crystal & method & remark & result \\
\hline
amorphous Si50La33Ti17 oxide & r2SCAN+rVV10 & a learned potential made the glass & density 4.13 g/cm³ \\
a-Co₈₄B₈P₈ (at.%) & DFT-r2SCAN & a learned potential made the glass & density 8.361 g/cm³; mean coordination 12.2; mean bond length 2.453 Å; formation energy 0.009 eV/atom \\
melt-quenched amorphous (SnO₂)₀.₇₇(ZnO)₀.₁₃(WO₃)₀.₁ & r2SCAN+rVV10 & a learned potential made the glass & density 6.45 g/cm³ \\
an amorphous solid of 80.0% TeO2, 5.0% Li2O, 15.0% Nb2O5 by moles & r2SCAN+rVV10 & a learned potential made the glass & density 5.10 g/cm³ \\
melt-quenched amorphous Si₀.₇₆La₀.₂₄O₀.₇₈₈N₀.₇₂₈ & r2SCAN+rVV10 & a learned potential made the glass & density 3.81 g/cm³ \\
melt-quenched amorphous (In₂O₃)₀.₄₉₆(SnO₂)₀.₄₅(Ga₂O₃)₀.₀₅₄ & r2SCAN+rVV10 & a learned potential made the glass & density 6.688 g/cm³; Young's modulus 115.672 GPa; mean coordination of the cations 5.654; mean bond length 2.117 Å; formation energy -1.781 eV/atom \\
melt-quenched amorphous (SnO₂)₀.₇₉₅(Ga₂O₃)₀.₂₀₅ & r2SCAN+rVV10 & a learned potential made the glass & density 6.14 g/cm³ \\
amorphous Ta94Hf6 oxide & r2SCAN+rVV10 & a learned potential made the glass & density 7.546 g/cm³; Young's modulus 96.822 GPa; mean coordination of the cations 5.718; mean bond length 1.972 Å; formation energy -3.053 eV/atom \\
melt-quenched amorphous As₂₆Sb₃₁Te₁₁Se₃₂ (at.%) & r2SCAN+rVV10 & a learned potential made the glass & density 5.28 g/cm³ \\
melt-quenched amorphous Ga₁₁Sb₁₆Te₅₆.₂Se₁₆.₈ (at.%) & a learned potential & - & density 5.595 g/cm³; number density 30.047 atoms/nm³; mean coordination 2.821 \\
amorphous In82Mg18 oxide & r2SCAN+rVV10 & a learned potential made the glass & density 6.42 g/cm³ \\
amorphous Sb31Te62Se7 & r2SCAN+rVV10 & a learned potential made the glass & density 5.826 g/cm³; Young's modulus 21.040 GPa; mean coordination 2.593; mean bond length 2.867 Å; formation energy 0.003 eV/atom \\
a-Zr₇₃Al₂₇ (at.%) & DFT-r2SCAN & a learned potential made the glass & density 5.73 g/cm³ \\
melt-quenched amorphous Ag₂₀Si₂₄S₅₆ (at.%) & r2SCAN+rVV10 & a learned potential made the glass & density 3.47 g/cm³ \\
melt-quenched amorphous (SiO₂)₀.₇₇(GeO₂)₀.₂₃ & r2SCAN+rVV10 & a learned potential made the glass & density 2.568 g/cm³; Young's modulus 56.562 GPa; mean coordination of the cations 3.995; mean bond length 1.649 Å; formation energy -2.665 eV/atom \\
melt-quenched amorphous Ge₃₁Si₁₁Sb₁₀S₄₈ (at.%) & a learned potential & - & density 3.302 g/cm³; number density 37.397 atoms/nm³; mean coordination 2.941 \\
melt-quenched amorphous (SnO₂)₀.₅₅₅(In₂O₃)₀.₂(Ga₂O₃)₀.₀₉(ZnO)₀.₁₅₅ & r2SCAN+rVV10 & a learned potential made the glass & density 6.462 g/cm³; Young's modulus 121.751 GPa; mean coordination of the cations 5.502; mean bond length 2.070 Å; formation energy -1.790 eV/atom \\
melt-quenched amorphous Si₀.₇₂Al₀.₂₂Ca₀.₀₆O₀.₄₀₇N₀.₉₄₉ & r2SCAN+rVV10 & a learned potential made the glass & density 2.919 g/cm³; Young's modulus 184.308 GPa; mean coordination of the cations 4.202; mean bond length 1.824 Å; formation energy -1.685 eV/atom \\
a-Fe₇₀Nb₈B₂₂ (at.%) & DFT-r2SCAN & a learned potential made the glass & density 7.43 g/cm³ \\
melt-quenched amorphous (La₂O₃)₀.₂₅(ZrO₂)₀.₃₈₇(TiO₂)₀.₃₆₂ & r2SCAN+rVV10 & a learned potential made the glass & density 5.50 g/cm³ \\
amorphous Hf90Al10 oxide & r2SCAN+rVV10 & a learned potential made the glass & density 8.97 g/cm³ \\
amorphous In92W8 oxide & r2SCAN+rVV10 & a learned potential made the glass & density 7.019 g/cm³; Young's modulus 107.368 GPa; mean coordination of the cations 5.706; mean bond length 2.143 Å; formation energy -1.846 eV/atom \\
amorphous Al56Si31Ti13 oxide & r2SCAN+rVV10 & a learned potential made the glass & density 2.888 g/cm³; Young's modulus 105.337 GPa; mean coordination of the cations 4.413; mean bond length 1.767 Å; formation energy -3.114 eV/atom \\
melt-quenched amorphous Ge₁₃Sb₁₄Te₇₃ (at.%) & r2SCAN+rVV10 & a learned potential made the glass & density 5.73 g/cm³ \\
glassy silicon aluminum lanthanum oxide (Si₀.₄Al₀.₃₆La₀.₂₄O₁.₇) & r2SCAN+rVV10 & a learned potential made the glass & density 3.78 g/cm³ \\
amorphous Ge22In14S58Se6 & r2SCAN+rVV10 & a learned potential made the glass & density 3.52 g/cm³ \\
amorphous Hf59Al36Zr5 oxide & r2SCAN+rVV10 & a learned potential made the glass & density 7.46 g/cm³ \\
melt-quenched amorphous B₀.₄₂Al₀.₂₈Si₀.₁₆Ca₀.₁₄O₁.₂₇₄N₀.₁₅₇ & r2SCAN+rVV10 & a learned potential made the glass & density 2.496 g/cm³; Young's modulus 71.678 GPa; mean coordination of the cations 3.979; mean bond length 1.784 Å; formation energy -2.716 eV/atom \\
melt-quenched amorphous As₆Te₇Se₈₇ (at.%) & r2SCAN+rVV10 & a learned potential made the glass & density 4.322 g/cm³; Young's modulus 12.536 GPa; mean coordination 2.080; mean bond length 2.400 Å; formation energy 0.078 eV/atom \\
melt-quenched amorphous (In₂O₃)₀.₅₆₂(MgO)₀.₄₃₈ & r2SCAN+rVV10 & a learned potential made the glass & density 6.06 g/cm³ \\
amorphous Hf43Al31Y15La11 oxynitride with 24% N & r2SCAN+rVV10 & a learned potential made the glass & density 6.860 g/cm³; Young's modulus 123.132 GPa; mean coordination of the cations 5.502; mean bond length 2.134 Å; formation energy -3.077 eV/atom \\
melt-quenched amorphous Si₀.₈₆Y₀.₁₄O₀.₃₉₇N₁.₀₂₂ & r2SCAN+rVV10 & a learned potential made the glass & density 3.32 g/cm³ \\